Computed values

crystal & space group & functional & shear modulus [GPa] & Young's modulus [GPa] & Poisson ratio (ν) & crystal density [g/cc] & bulk modulus of elasticity [GPa] & universal elastic anisotropy index \\
\hline
LaMg2Al9 & R-3m & DFT-r2SCAN & 32.2 & 84.1 & 0.31 & 3.11 & 72.2 & 0.14 \\